r²SCAN+rVV10 run on CdZn₃As₂Cl₂(102) slab [Pmc2₁] finished: surface energy per unit area = 0.48 J/m2
hybrid DFT (HSE06) run on Y₂Al₂C₃ [R3̄m] finished: computed E_g (direct) = 0.63 eV, computed band-gap energy (incl. SOC) = 0.24 eV
a fit to the RPA's screening (on r²SCAN's bands) run on HgZrO₃ [Pnma] finished: inverse screening length = 1.42 Å⁻¹
B3LYP run on LiCu₁₅InB₁₅S₃₂ [P1] finished: computed bandgap energy = 3.46 eV